Computed values

ReRu4Ir3 in P3m1, -3% biaxial strain in the (11-20) plane | DFT-PBEsol | strain normal to the (11-20) plane 2.455 %
orthorhombic Al4PAs2Sb in #25, +3% biaxial strain in the (001) plane | GFN1-xTB (tight binding) | volume 22.7 Å³/atom